Compound, Case, Method, Remark, Minimum interatomic distance to Sb [Å]
"interstitial Sb in PSG, P/Si = 0.125", "in the +2 charge state, mean over the most stable site of each cell", DFT-r2SCAN, this method missed its lab check; the glass is a bond-switching model, 2.04